## a-InGaZnO$_{4}$ (cooling rate 3 K/ps), Zn atom (bonded to 4 O; 2.66 Å from the defect) at interstitial H (charge -1; as H on metal; nearest metals Ga at 1.6 Å, Zn at 1.8 Å, Zn at 2.5 Å, Ga at 2.6 Å and Zn at 2.7 Å)
HSE06 on r2SCAN geometries results
remark: such values missed their lab check; a learned potential made the glass; usually not the lowest form at this charge
quadrupole coupling C_Q of ⁶⁷Zn: -28.2 MHz